LDA gives the (100) surface of TiVCo2Si2 (space group Pmn21) (7.2 Å film) a density of states within about 0.2 eV of the Fermi level of 1.183 states/eV per atom. r2SCAN+SOC predicts that TiRuO4(100) (space group P-42_1m, #113) (slab thickness = 4.7 Å) has a density of states within about 0.2 eV of the Fermi level of 0.919 states/eV per atom. PBE+rVV10L predicts that a thin (100)-oriented layer of ordered Sn0.5Si0.5 (thickness ≈ 11 Å) has a density of states within about 0.2 eV of the Fermi level of 0.431 states/eV per atom. PBE predicts that CoAl5 (space group P2/m, #10) has a density of states within about 0.2 eV of the Fermi level of 0.380 states/eV per atom. PBE predicts that the (11-20) surface of HfMg (space group P-6m2) (7.6 Å film) has a density of states within about 0.2 eV of the Fermi level of 1.063 states/eV per atom. PBEsol predicts that ZrCuSi2 (space group P4/nmm, #129) has a density of states within about 0.2 eV of the Fermi level of 0.423 states/eV per atom. PBEsol predicts that the (100) surface of ZrTiSi2 (space group Pmn21) (5.6 Å film) has a density of states within about 0.2 eV of the Fermi level of 0.531 states/eV per atom. LDA gives CrGeTe2(100) (space group Pnnm, #58) (slab thickness = 6.8 Å) (remark: doubtful) a density of states within about 0.2 eV of the Fermi level of 0.205 states/eV per atom and a spin polarisation near the Fermi level of 83.39 %. r2SCAN+rVV10 predicts that a 2D sheet of YCl (yttrium monochloride) (space group R-3m, #166) (2 monolayers) has a density of states within about 0.2 eV of the Fermi level of 1.803 states/eV per atom. PBE+D3(BJ) gives a sheet of MnFeSeTe (space group Pmm2) (3 layers) a density of states within about 0.2 eV of the Fermi level of 0.526 states/eV per atom, a spin polarisation near the Fermi level of 31.98 % and a largest spin moment on one atom of 2.178 μB. r²SCAN gives WMo2(001) (space group Cmcm, #63) (slab thickness = 8.9 Å) a density of states within about 0.2 eV of the Fermi level of 0.822 states/eV per atom. LDA gives IrCoAl2(110) (space group Fm-3m, #225) (slab thickness = 12.4 Å) a density of states within about 0.2 eV of the Fermi level of 0.412 states/eV per atom. revPBE gives a thin (111)-oriented layer of ordered Mg0.75Cd0.25 (t ≈ 8 Å, outermost Cd atoms replaced with Hg) (remark: doubtful) a density of states within about 0.2 eV of the Fermi level of 0.510 states/eV per atom. vdW-DF-cx gives CoNiCuAl3 (space group Amm2) a density of states within about 0.2 eV of the Fermi level of 0.433 states/eV per atom. PBEsol predicts that FeB4 (space group Pnnm) has a density of states within about 0.2 eV of the Fermi level of 0.331 states/eV per atom. PBE gives Fe3PtNi2(100) (space group Cmmm, #65) (slab thickness = 3.7 Å) a density of states within about 0.2 eV of the Fermi level of 1.040 states/eV per atom, a spin polarisation near the Fermi level of -53.44 % and a largest spin moment on one atom of 2.989 μB. PBEsol predicts that BaAg2As2(100) (space group I4/mmm, #139) (slab thickness = 9.0 Å) has a density of states within about 0.2 eV of the Fermi level of 0.236 states/eV per atom. r2SCAN+D3(BJ)-ATM+SOC gives TaSnS2Se2 (space group Pm, #6) a density of states within about 0.2 eV of the Fermi level of 0.399 states/eV per atom. revPBE gives fluorite-type cobalt disilicide a density of states within about 0.2 eV of the Fermi level of 0.339 states/eV per atom and a mean Fermi velocity of 7.495 10⁵ m/s. PBE predicts that PtPdGeSi (space group Pmn21) has a density of states within about 0.2 eV of the Fermi level of 0.246 states/eV per atom. PBE gives Nb2W3(010) (space group Fmmm, #69) (slab thickness = 6.8 Å) a density of states within about 0.2 eV of the Fermi level of 1.055 states/eV per atom. r²SCAN predicts that the (110) surface plane of Al (aluminum) (slab thickness = 11.4 Å) has a density of states within about 0.2 eV of the Fermi level of 0.433 states/eV per atom. PBE gives a (111) film of Co (about 8 Å thick, with Ni for the outermost Co) a density of states within about 0.2 eV of the Fermi level of 1.385 states/eV per atom, a spin polarisation near the Fermi level of -76.36 % and a largest spin moment on one atom of 1.726 μB. LDA gives ε-titanium monoxide(10-10) (slab thickness = 7.1 Å) a density of states within about 0.2 eV of the Fermi level of 0.723 states/eV per atom.